Q: What does r2SCAN+rVV10 give for the reaction [C4H10O3Si]H* + Hf(NMe2)4 → [C4H10O3Si]Hf(NMe2)3* + HNMe2 (Hf(NMe2)4 = tetrakis(dimethylamido)hafnium) at a full inhibitor layer of butyltrihydroxysilane (bound by Si(nBu)(OH)3 + OH* → SiC4H11O3* + H2O; 4.2 per nm²) on amorphous HfO2 surface with an OH density of 6.7 nm⁻² (1.19 nm² cell) (remark: not checked against measurements; one patch of a glass that a learned potential made; the reference layer relaxed to a lower form)?
A: The ΔETS (vs. separated reactants) is -0.53 eV, the reaction barrier from the adsorbed state is 0.22 eV, the adsorbed-product state energy with respect to the isolated reactants is -1.33 eV and the overall reaction energy, separated reactants to separated products is -0.98 eV.

Q: What does r2SCAN+rVV10 give for the reaction NiCp2 → Ni(C5H5)* + C5H5* (NiCp2 = bis(cyclopentadienyl)nickel) at a full inhibitor layer of aniline (bound by aniline → C6H6N* + ½ H2; 4.5 per nm²), less one molecule per cell, on clean TiN(100) surface (1.78 nm² cell) (remark: not checked against measurements; from a constrained structure, not a true saddle)?
A: The ΔETS (vs. separated reactants) is 3.01 eV, the reaction barrier from the adsorbed state is 3.70 eV and the ΔE‡ shift of the TS level by the inhibitor (inhibited − uninhibited, best site on each) is 4.40 eV.